Simulation summary

- Zn3SSe2 in Cmc21, -1.5% biaxial strain in the (100) plane: r2SCAN meta-GGA average volume per atom 21.3 A^3/atom
- Y3Co6NiC2 in P63/mmc, #194: GGA-PBE ΔE_f -0.26 eV/atom
- HfPtSe2Te2, 2D form: DFT-LDA (remark: doubtful) IP 4.99 eV
- Sr2Y2CP2 in P-6m2, #187, -1.5% uniaxial strain along [1-100]: GGA-PBEsol mean ε_trans 0.564 %
- CoPt3Cu3 in Imm2, #44: SevenNet-l3i5 (machine-learned potential) (remark: without LO-TO splitting) highest optical phonon frequency at Γ 240 1/cm
- In4Al4P4Sb3As in R3m, #160: GGA-PBE lowest Γ-point phonon frequency excluding acoustic modes (imaginary reported as negative) 46.70 1/cm
- PbCdSeTe in R3m, #160, at 3 GPa: DFT-LDA calculated bandgap energy 0.00 eV
- VCl3 in R-3, #148, +1% biaxial strain in the (0001) plane: r2SCAN meta-GGA (remark: not the ground state) largest single-site spin moment (m_max) 1.762 μB